| Formula | Symmetry | Functional | Remark | Result |
|---|---|---|---|---|
| AgMnVCl₆ | #163 | r2SCAN+U | - | atomic volume 23 Å³ per atom |
| ordered LaGe₀.₅Si₁.₅ | #69 | r²SCAN | - | Ge 4p electron count per atom (filled states) 2.7; occupied Ge 4p band center relative to the Fermi level -3.58 eV; Si 3p electron count per atom (filled states) 2.7; occupied Si 3p band center relative to the Fermi level -3.75 eV |
| Mg₄NiIn | #15 | r²SCAN | - | real permittivity ε′ at 633 nm -15; Im(ε) at 633 nm 22 |
| KCuCl4 | P21/c | HSE | - | calculated energy band gap 1.9 eV |
| LaAsO | #11 | r²SCAN | - | 400–700 nm absorption cross section per volume of a sphere in water in the small-particle limit 5.0 μm²/μm³; 700–1350 nm absorption cross section per volume of a sphere in water in the small-particle limit 9.4 μm²/μm³ |
| In₂SnSbTe₄ | #10 | r2SCAN+rVV10 | - | Fermi-level DOS projected onto Te 5s orbitals (per eV per Te atom) 0.026; Fermi-level DOS projected onto Te 5p orbitals (per eV per Te atom) 0.27 |
| Li₂In₂SiS₆ | #9 | r²SCAN | - | hydrostatic pressure coefficient of the energy gap -1.7 meV/GPa; calculated slope of Eg versus the natural logarithm of volume 0.05 eV; calculated rate of change of the minimum vertical gap with the natural logarithm of volume 0.05 eV; hydrostatic bulk modulus 29.7 GPa |
| KNi2S2 | I4/mmm | r²SCAN | metallic, and in good metals electrons carry most of the heat | ratio of bulk to shear moduli (K/G) 1.64; speed of longitudinal sound waves 4.67 km/s; shear wave velocity 2.71 km/s; Debye sound velocity vD 3.01 km/s; Debye characteristic temperature 341 K; minimum phonon thermal conductivity 0.82 W/(m·K) |
| Ac₃O₄I | #123 | r²SCAN | - | oxygen electric field gradient (Vzz) -0.87 ×10²¹ V/m²; (Vxx − Vyy)/Vzz at the O site 0.10; O quadrupolar coupling constant CQ (absolute value) 0.538 MHz; highest-frequency O NQR line 0.161 MHz; iodine electric field gradient (Vzz) -2.57 ×10²¹ V/m²; (Vxx − Vyy)/Vzz at the I site 0.00 |
| LaAuZn | #194 | r²SCAN | - | DOS at the Fermi level 0.63 per eV per atom |
| CsNa₂Sn₂Cl₇ | #44 | r2SCAN+rVV10 shifted to the HSE06 gap | - | static index of refraction (electronic only) 2.04; high-frequency relative permittivity 4.17; n at 589 nm 2.30; long-wavelength birefringence 0.130; Δn(589 nm) 0.392; absorption threshold for vertical transitions at α = 1 μm⁻¹ 2.26 eV |
| PuSbOSe₂ | #129 | r2SCAN+rVV10 | - | Fermi-level DOS projected onto Pu 6d orbitals (per eV per Pu atom) 0.054; Fermi-level DOS projected onto Pu 5f orbitals (per eV per Pu atom) 1.86; Fermi-level DOS projected onto Sb 5s orbitals (per eV per Sb atom) 0.016; Fermi-level DOS projected onto Sb 5p orbitals (per eV per Sb atom) 0.64; Fermi-level DOS projected onto O 2p orbitals (per eV per O atom) 0.068; Fermi-level DOS projected onto Se 4p orbitals (per eV per Se atom) 0.10 |
| SrZnCoF₆ | #163 | r2SCAN+U | - | electron band mass 32.00 m_0 |
| Y₂CoRhGa | #44 | r²SCAN | - | shear modulus μ 36.8 GPa; elastic modulus 98.5 GPa; Poisson ratio (ν) 0.34; mass density 7.05 g/cm³; hydrostatic bulk modulus 102 GPa; universal elastic anisotropy index 0.50 |
| Hf₂PtAu₃ | #99 | r²SCAN | - | unscreened free-carrier plasma energy ħω_p 3.60 eV; smallest principal Drude plasma energy ħω_p 1.38 eV; lowest plasmon energy 11.19 eV; absorptance averaged over the solar spectrum in the opaque limit 54 %; luminous transmittance of a 10 nm thick film 25 %; width of the photon-energy range with hyperbolic dispersion 0.20 eV |
| K₄SrNp₃O₁₂ | #229 | HSE | - | calculated energy band gap 3.6 eV |